Relaxed structures from a DFT study of Cd on Ga's site at the As core of the 30° Shockley partial in GaAs (F-43m)

They can include metastable forms and reference structures, such as a clean host or a free molecule. Learned potentials proposed many of the starting structures, and made any amorphous part.

The defect in the dipole's cell (As288CdGa287, charge +1), relaxed in r2SCAN:
576
Lattice="21.4436 -19.6645 0.9696 20.3312 19.6645 -0.8532 0 0 16.0337" pbc="T T T"
As 12.492 9.412 -0.368
Ga 28.723 10.222 -0.281
As 17.185 6.124 -0.195
As 24.148 6.12 -0.155
Ga 19.505 6.932 -0.158
Ga 26.456 6.934 -0.204
As 19.483 9.391 -0.17
As 26.425 9.385 -0.208
Ga 14.825 10.215 -0.241
Ga 21.799 10.201 -0.162
As 14.854 12.678 -0.21
Ga 24.215 3.668 -0.1
As 21.801 12.659 -0.124
Ga 17.184 13.486 -0.138
Ga 24.111 13.474 -0.148
As 24.133 15.928 -0.068
As 17.252 15.945 -0.047
Ga 19.581 16.777 -0.021
Ga 15.189 0.383 0.068
Ga 26.865 -2.858 0.236
As 12.985 -0.526 0.204
Ga 13.012 -2.938 0.333
As 31.644 -3.585 0.393
Ga 10.731 -6.302 0.486
Ga 31.624 -6.068 0.492
As 10.764 -3.9 0.505
As 8.392 -7.012 0.602
Ga 6.097 -2.902 0.729
Ga 33.998 -2.811 0.858
As 6.097 -0.43 0.904
Ga 3.875 0.447 0.993
As 41.224 -0.423 1.105
Ga 38.935 0.41 1.167
As 4.215 2.888 1.206
As 34.165 -0.369 1.289
Ga 6.586 3.684 1.259
As 6.637 6.145 1.367
Ga 34.491 3.746 1.508
As 34.531 6.187 1.544
As 11.414 2.786 1.642
Ga 8.979 6.944 1.55
Ga 11.327 10.255 1.611
As 32.193 2.991 1.68
As 13.68 6.12 1.705
Ga 29.91 6.993 1.677
As 29.892 9.431 1.7
As 9.556 -0.642 1.84
Ga 13.725 3.656 1.77
As 27.622 6.132 1.792
Ga 16.005 6.936 1.793
Ga 22.986 6.932 1.849
As 15.995 9.397 1.776
As 22.957 9.386 1.839
Ga 18.319 10.207 1.831
Ga 25.267 10.197 1.805
As 25.26 12.648 1.837
As 18.424 2.852 1.896
As 25.382 2.855 1.908
Ga 20.736 3.666 1.913
Ga 27.681 3.677 1.851
As 20.674 6.12 1.855
As 18.336 12.667 1.87
Ga 20.655 13.483 1.89
As 23.223 -0.42 2.044
As 30.046 -0.41 1.954
Ga 25.523 0.402 2.007
As 20.706 15.942 1.978
Ga 23.021 16.773 1.962
As 16.298 -0.42 2.116
Ga 11.765 0.364 2.074
Ga 18.587 0.401 2.072
As 18.731 -16.79 2.213
Ga 21.043 -15.957 2.175
As 21.048 -3.686 2.188
Ga 16.415 -2.873 2.224
Ga 23.36 -2.873 2.19
As 21.112 -13.503 2.255
Ga 16.503 -12.672 2.317
Ga 23.433 -12.684 2.261
As 16.508 -10.224 2.341
As 23.455 -10.227 2.29
Ga 18.817 -9.408 2.295
Ga 25.781 -9.414 2.331
As 18.795 -6.955 2.276
As 25.772 -6.956 2.304
Ga 21.107 -6.14 2.258
As 14.136 -3.744 2.335
As 28.055 -3.677 2.282
Ga 30.375 -2.822 2.321
Ga 14.169 -6.184 2.372
Ga 28.096 -6.134 2.375
Ga 9.558 -3.027 2.442
Ga 32.171 0.652 2.385
As 30.446 -10.246 2.48
Ga 11.879 -9.447 2.476
As 11.867 -7.009 2.507
As 32.793 -6.932 2.531
Ga 7.232 -6.207 2.621
As 7.246 -3.766 2.679
Ga 35.133 -6.152 2.752
As 35.19 -3.691 2.843
Ga 7.478 0.403 2.779
Ga 37.544 -2.892 2.933
As 2.811 -0.426 2.997
Ga 0.535 0.422 3.05
As 37.79 -0.438 3.154
Ga 35.506 0.365 3.257
As 7.789 2.824 3.257
As 35.618 2.853 3.467
Ga 10.172 3.576 3.574
As 10.159 6.068 3.577
Ga 33.382 6.985 3.569
As 12.491 9.403 3.64
Ga 31.087 3.844 3.694
As 31.053 6.258 3.685
Ga 12.487 6.924 3.684
Ga 28.738 10.222 3.724
As 14.918 2.845 3.825
As 28.843 2.859 3.844
As 17.183 6.12 3.815
Ga 26.464 6.946 3.801
As 19.485 9.391 3.837
As 26.432 9.397 3.798
Ga 14.821 10.215 3.768
Ga 21.802 10.206 3.847
As 14.844 12.681 3.801
As 21.916 2.852 3.927
Ga 17.243 3.661 3.882
Ga 24.218 3.669 3.906
As 24.157 6.124 3.851
Ga 19.503 6.933 3.851
As 21.814 12.665 3.882
Ga 17.174 13.484 3.876
Ga 24.129 13.485 3.858
As 24.179 15.945 3.934
Ga 22.071 0.4 4.041
Ga 28.917 0.379 3.978
As 17.232 15.943 3.974
Ga 19.559 16.772 3.994
As 19.782 -0.421 4.062
As 26.632 -0.421 4.054
Ga 15.054 0.398 4.078
As 22.182 -16.782 4.177
Ga 17.579 -15.966 4.231
Ga 24.513 -15.95 4.185
As 17.589 -3.697 4.221
As 24.536 -3.691 4.217
Ga 19.888 -2.874 4.186
As 12.731 -0.447 4.197
As 17.645 -13.509 4.305
As 24.586 -13.495 4.271
Ga 19.955 -12.685 4.267
Ga 26.92 -12.684 4.329
As 19.972 -10.229 4.296
As 26.953 -10.221 4.349
Ga 22.288 -9.412 4.29
As 22.272 -6.957 4.271
Ga 17.64 -6.148 4.285
Ga 24.592 -6.145 4.293
Ga 12.947 -2.894 4.307
Ga 26.853 -2.865 4.251
As 13.055 -10.246 4.448
Ga 15.358 -9.427 4.362
As 15.342 -6.984 4.356
As 29.299 -6.927 4.406
As 31.66 -3.582 4.398
Ga 29.285 -9.4 4.457
Ga 10.679 -6.152 4.501
Ga 31.63 -6.066 4.497
As 10.645 -3.68 4.525
As 8.386 -6.997 4.61
Ga 6.17 -2.906 4.729
As 6.397 -0.441 4.842
Ga 34.038 -2.847 4.853
Ga 32.254 0.647 4.868
Ga 4.082 0.418 4.952
As 41.145 -0.426 5.142
Ga 38.86 0.414 5.214
As 4.247 2.876 5.203
As 34.38 -0.435 5.285
Ga 6.601 3.677 5.257
As 6.647 6.14 5.363
Ga 34.511 3.75 5.488
Ga 8.99 6.928 5.544
As 32.229 2.971 5.645
As 34.539 6.189 5.555
Ga 11.326 10.254 5.616
As 11.379 2.782 5.689
As 13.672 6.109 5.721
Ga 29.905 7.004 5.715
As 29.893 9.439 5.72
Ga 13.719 3.641 5.797
Ga 27.673 3.683 5.83
As 27.618 6.138 5.8
Ga 16.002 6.929 5.803
As 15.994 9.392 5.782
As 22.959 9.387 5.847
Ga 18.319 10.204 5.838
Ga 25.269 10.197 5.814
As 30.243 -0.353 5.949
As 18.437 2.855 5.905
As 25.377 2.856 5.918
Ga 20.746 3.667 5.92
As 20.679 6.122 5.861
Ga 22.99 6.933 5.854
As 25.258 12.647 5.851
As 18.341 12.664 5.874
Ga 20.66 13.484 5.893
As 16.312 -0.425 6.048
Ga 18.6 0.404 6.033
Ga 25.492 0.402 6.046
As 20.718 15.943 5.975
Ga 23.035 16.78 5.954
As 23.205 -0.423 6.071
As 18.715 -16.788 6.227
Ga 21.031 -15.954 6.189
As 21.05 -3.69 6.205
Ga 16.417 -2.878 6.21
Ga 23.36 -2.875 6.203
Ga 11.627 0.378 6.25
As 21.105 -13.5 6.266
Ga 16.51 -12.676 6.325
Ga 23.425 -12.675 6.272
As 23.454 -10.219 6.299
Ga 18.821 -9.41 6.307
Ga 25.781 -9.405 6.341
As 18.798 -6.958 6.292
As 25.779 -6.946 6.313
Ga 21.109 -6.143 6.271
As 14.127 -3.72 6.29
As 28.077 -3.654 6.286
Ga 30.403 -2.785 6.318
As 16.515 -10.23 6.357
Ga 14.17 -6.171 6.353
Ga 28.105 -6.115 6.38
As 30.45 -10.257 6.481
Ga 11.882 -9.448 6.453
As 11.871 -7.009 6.452
As 32.789 -6.933 6.541
Ga 7.231 -6.213 6.64
Ga 9.529 -3.011 6.641
As 7.227 -3.773 6.724
Ga 35.127 -6.151 6.771
As 35.174 -3.69 6.879
As 2.869 -0.417 6.929
Ga 37.522 -2.881 6.955
Ga 0.581 0.422 7.003
Ga 7.352 0.435 6.961
As 37.703 -0.42 7.212
As 9.52 -0.614 7.256
Ga 35.407 0.441 7.346
As 7.76 2.857 7.285
As 35.6 2.898 7.488
Ga 10.157 3.603 7.617
As 10.152 6.087 7.59
Ga 33.375 6.993 7.577
As 12.492 9.408 7.647
Ga 31.088 3.728 7.68
As 31.073 6.179 7.684
Ga 12.486 6.932 7.696
Ga 28.726 10.226 7.735
As 14.947 2.85 7.836
As 28.816 2.884 7.842
As 17.192 6.131 7.823
Ga 26.458 6.937 7.812
As 19.487 9.395 7.846
As 26.428 9.389 7.808
Ga 14.826 10.212 7.775
As 14.854 12.676 7.806
Ga 29.003 0.44 7.915
As 21.915 2.852 7.939
Ga 17.258 3.677 7.888
Ga 24.218 3.671 7.917
As 24.151 6.123 7.861
Ga 19.512 6.939 7.858
Ga 21.803 10.206 7.855
As 21.806 12.663 7.892
Ga 17.184 13.485 7.878
Ga 24.117 13.479 7.868
As 24.142 15.934 7.946
As 26.704 -0.408 8.034
As 17.252 15.944 7.969
Ga 19.582 16.776 7.995
As 12.978 -0.461 8.114
As 19.742 -0.418 8.068
Ga 15.222 0.409 8.055
Ga 22.038 0.398 8.055
As 22.192 -16.782 8.175
Ga 17.578 -15.961 8.25
Ga 24.523 -15.953 8.181
As 17.571 -3.691 8.227
As 24.547 -3.684 8.226
Ga 19.874 -2.871 8.192
As 17.644 -13.506 8.32
As 24.59 -13.498 8.269
Ga 19.955 -12.683 8.28
Ga 26.925 -12.692 8.33
As 19.976 -10.227 8.308
Ga 22.292 -9.409 8.303
As 22.279 -6.954 8.282
Ga 17.628 -6.145 8.292
Ga 24.599 -6.14 8.302
Ga 12.997 -2.921 8.307
Ga 26.865 -2.857 8.253
As 26.953 -10.226 8.353
Ga 15.346 -9.422 8.365
As 15.324 -6.974 8.354
As 29.294 -6.927 8.41
As 31.643 -3.584 8.409
As 13.033 -10.223 8.459
Ga 29.283 -9.399 8.453
Ga 10.737 -6.3 8.5
Ga 31.623 -6.066 8.506
As 10.762 -3.892 8.513
As 8.397 -7.005 8.619
Ga 6.108 -2.897 8.746
Ga 33.996 -2.81 8.875
As 6.15 -0.423 8.897
Ga 3.911 0.445 8.995
As 41.223 -0.424 9.124
Ga 38.935 0.411 9.186
As 4.222 2.889 9.22
As 34.162 -0.369 9.306
Ga 6.587 3.691 9.284
As 6.638 6.152 9.379
Ga 34.49 3.747 9.527
Ga 8.978 6.962 9.546
As 34.531 6.188 9.563
Ga 11.328 10.261 9.623
As 11.424 2.813 9.679
As 32.193 2.992 9.697
As 13.687 6.133 9.725
Ga 29.911 6.997 9.694
As 29.894 9.436 9.716
As 9.603 -0.612 9.785
Ga 13.74 3.671 9.8
As 27.623 6.135 9.808
Ga 16.013 6.944 9.813
As 15.999 9.403 9.793
Ga 18.323 10.212 9.847
Ga 25.272 10.204 9.821
As 18.434 2.857 9.918
As 25.383 2.856 9.926
Ga 20.743 3.67 9.931
Ga 27.681 3.679 9.869
As 20.679 6.125 9.871
Ga 22.991 6.937 9.866
As 22.962 9.391 9.856
As 18.339 12.671 9.886
As 25.266 12.656 9.854
Ga 20.659 13.487 9.906
As 30.045 -0.409 9.972
Ga 25.522 0.403 10.026
As 20.712 15.945 9.994
Ga 23.029 16.776 9.977
As 16.312 -0.418 10.102
As 23.222 -0.419 10.063
Ga 11.807 0.391 10.052
Ga 18.596 0.405 10.068
As 18.732 -16.791 10.231
Ga 21.043 -15.957 10.193
As 21.048 -3.685 10.207
Ga 16.415 -2.872 10.229
Ga 23.36 -2.871 10.208
As 21.112 -13.503 10.274
Ga 16.503 -12.672 10.336
Ga 23.433 -12.684 10.28
As 23.456 -10.227 10.309
Ga 18.818 -9.407 10.313
Ga 25.781 -9.414 10.348
As 18.796 -6.954 10.296
As 25.772 -6.956 10.322
Ga 21.108 -6.139 10.276
As 14.13 -3.727 10.316
As 28.054 -3.677 10.3
Ga 30.374 -2.822 10.337
As 16.509 -10.223 10.361
Ga 14.167 -6.172 10.367
Ga 28.096 -6.133 10.391
Ga 32.169 0.653 10.403
As 30.445 -10.234 10.482
Ga 11.879 -9.435 10.495
As 11.865 -6.992 10.528
As 32.793 -6.927 10.545
Ga 9.569 -2.996 10.45
Ga 7.24 -6.196 10.639
As 7.259 -3.752 10.695
Ga 35.134 -6.149 10.767
Ga 7.516 0.426 10.78
As 35.191 -3.69 10.859
Ga 37.544 -2.891 10.949
As 2.836 -0.423 11.002
Ga 0.553 0.421 11.06
As 37.789 -0.437 11.17
Ga 35.505 0.366 11.274
As 7.805 2.847 11.271
As 35.618 2.854 11.484
Ga 10.176 3.659 11.591
As 10.153 6.128 11.569
Ga 33.382 6.99 11.586
Ga 31.086 3.846 11.711
As 31.053 6.26 11.702
Ga 12.492 6.946 11.7
As 12.495 9.42 11.654
Ga 28.74 10.229 11.74
As 14.923 2.852 11.847
As 17.188 6.128 11.833
Ga 26.465 6.949 11.818
As 26.434 9.401 11.815
Ga 14.826 10.225 11.784
As 14.847 12.689 11.817
As 21.915 2.853 11.947
As 28.843 2.86 11.861
Ga 17.242 3.669 11.9
Ga 24.218 3.67 11.924
As 24.158 6.125 11.868
Ga 19.508 6.937 11.867
As 19.488 9.396 11.854
Ga 21.805 10.209 11.863
As 21.817 12.669 11.898
Ga 17.178 13.489 11.892
Ga 24.131 13.488 11.875
Ga 28.916 0.379 11.997
As 17.235 15.947 11.989
As 24.185 15.949 11.951
Ga 19.563 16.774 12.009
As 12.803 -0.449 12.106
As 19.767 -0.417 12.078
As 26.63 -0.421 12.073
Ga 15.076 0.395 12.059
Ga 22.06 0.4 12.058
As 22.186 -16.782 12.192
Ga 17.579 -15.965 12.249
Ga 24.518 -15.952 12.201
As 17.579 -3.69 12.236
As 24.535 -3.691 12.236
Ga 19.88 -2.87 12.201
As 17.646 -13.507 12.324
As 24.59 -13.496 12.287
Ga 19.956 -12.684 12.285
Ga 26.925 -12.684 12.347
As 19.972 -10.227 12.314
Ga 22.289 -9.411 12.309
As 22.272 -6.955 12.29
Ga 17.635 -6.142 12.3
Ga 24.592 -6.145 12.312
Ga 12.957 -2.872 12.294
Ga 26.852 -2.866 12.269
As 26.955 -10.221 12.366
Ga 15.355 -9.414 12.376
As 15.332 -6.967 12.364
As 29.3 -6.927 12.421
As 31.661 -3.582 12.415
As 13.053 -10.239 12.465
Ga 29.287 -9.4 12.47
Ga 10.675 -6.112 12.521
Ga 31.63 -6.065 12.513
As 8.39 -6.988 12.628
As 10.64 -3.63 12.554
Ga 6.177 -2.899 12.747
Ga 34.039 -2.847 12.869
As 6.423 -0.436 12.851
Ga 32.254 0.648 12.886
Ga 4.1 0.417 12.964
As 41.153 -0.424 13.151
Ga 38.866 0.414 13.227
As 4.252 2.875 13.219
As 34.379 -0.434 13.302
Ga 6.605 3.673 13.28
As 6.652 6.138 13.379
Ga 34.511 3.752 13.504
As 11.351 2.916 13.641
As 34.539 6.191 13.57
Ga 8.991 6.94 13.562
Ga 11.328 10.259 13.634
As 32.23 2.973 13.661
As 13.685 6.14 13.734
Ga 29.905 7.006 13.732
As 29.892 9.442 13.736
Ga 13.689 3.675 13.795
Ga 27.672 3.683 13.847
As 27.618 6.139 13.817
Ga 16.009 6.948 13.82
As 16 9.407 13.799
Ga 25.264 10.191 13.831
As 18.429 2.853 13.923
As 25.376 2.855 13.935
Ga 20.739 3.665 13.939
As 20.675 6.12 13.879
Ga 22.987 6.93 13.871
As 22.955 9.383 13.864
Ga 18.324 10.211 13.855
As 25.25 12.639 13.869
As 18.343 12.67 13.89
Ga 20.663 13.487 13.91
As 30.243 -0.353 13.967
As 20.719 15.945 13.991
Ga 23.036 16.782 13.971
As 16.289 -0.419 14.073
As 23.196 -0.423 14.089
Ga 18.579 0.4 14.055
Ga 25.485 0.401 14.063
As 18.718 -16.788 14.243
Ga 21.034 -15.955 14.204
As 21.043 -3.686 14.221
Ga 16.403 -2.871 14.227
Ga 23.354 -2.874 14.22
Cd 11.586 0.401 14.242
As 21.108 -13.5 14.283
Ga 16.509 -12.669 14.341
Ga 23.429 -12.676 14.289
As 23.457 -10.22 14.316
Ga 18.818 -9.405 14.324
As 18.792 -6.952 14.309
As 25.78 -6.947 14.33
Ga 21.104 -6.14 14.288
As 14.112 -3.704 14.305
As 28.078 -3.657 14.304
Ga 30.403 -2.786 14.336
As 16.51 -10.22 14.372
Ga 25.784 -9.406 14.359
Ga 14.164 -6.152 14.367
Ga 28.108 -6.119 14.399
As 30.45 -10.248 14.499
Ga 11.879 -9.438 14.467
As 11.866 -6.997 14.465
As 32.79 -6.929 14.558
Ga 7.221 -6.223 14.656
As 7.213 -3.791 14.743
Ga 9.5 -2.99 14.699
Ga 35.129 -6.149 14.788
As 35.176 -3.688 14.895
As 2.872 -0.415 14.941
Ga 37.524 -2.88 14.971
Ga 0.584 0.421 15.014
Ga 7.318 0.406 15.015
As 37.706 -0.419 15.225
As 7.752 2.839 15.304
As 9.441 -0.637 15.389
Ga 35.409 0.441 15.361
As 35.601 2.899 15.503
Ga 10.146 3.623 15.598
As 10.143 6.104 15.617
Ga 33.375 6.994 15.591
Ga 31.088 3.728 15.697
As 31.072 6.179 15.7
Ga 12.482 6.935 15.71
As 14.918 2.833 15.837
Ga 29.002 0.439 15.931
As 28.816 2.884 15.859
Ga 17.23 3.665 15.901
As 26.703 -0.409 16.048
As 21.91 2.849 15.956
As 19.726 -0.417 16.093
Ga 22.026 0.396 16.075
As 22.194 -16.783 16.191
Ga 24.525 -15.955 16.197
As 17.561 -3.686 16.245
As 24.545 -3.684 16.241
Ga 19.866 -2.869 16.211
Ga 17.579 -15.96 16.265
As 17.644 -13.504 16.334
As 24.593 -13.499 16.286
Ga 19.955 -12.683 16.295
Ga 26.93 -12.695 16.347
As 19.975 -10.226 16.322
Ga 22.292 -9.409 16.318
As 22.278 -6.953 16.296
Ga 17.622 -6.14 16.311
Ga 24.598 -6.14 16.318
As 26.955 -10.229 16.372
Ga 15.342 -9.413 16.382
As 15.316 -6.963 16.373
As 29.296 -6.931 16.431
As 13.032 -10.222 16.471
Ga 29.286 -9.405 16.478
